First-principles data

crystal  space group  system  method  result
Au4Cu2Li2Zn  C2/m  -  hybrid DFT (HSE06)  density of electronic states g(E) within roughly 0.4 eV on either side of the Fermi level 0.226 states/eV per atom; formation energy referenced to the C2/m phases of Au4Cu2Zn3 and Au4Cu2Li3 -10.23 meV/atom
ThPt2  I4/mmm  -  DFT (r2SCAN)  cell volume per atom 21 A^3/atom
CaInO2Cl (100)  C2/m  21.6 Å film  HISS  theoretical direct band gap 4.096 eV
Mg6In8Ga  R-3  -  DFT (PBEsol)  cell volume per atom 24 A^3/atom